DFT results

Task: estimate the DFT (r2SCAN) result for NaLi3Mn2Br4Cl4 [Pm].
Answer: mean distance from Li to its 6 nearest neighbours 2.686 Å and mean distance from Na to its 6 nearest neighbours 2.835 Å